First-principles data

C10H6Br2O2S3 in P-1 / r²SCAN+rVV10 / density-of-states mass of conduction electrons 6.3 m_0 / N_C (300 K) 4e+20 per cm³ / E_CB2 − E_CB1 0.02 eV / effective mass of holes 9.6 m_0 / density of states effective mass of holes 7.1 m_0 / effective density of states in the valence band at room temperature 4.7e+20 per cm³
Sr6Sn2NSe in Fm-3m / r²SCAN+rVV10 / reflection dip wavelength λ_dip 480 nm / dip reflectivity R_dip 30 %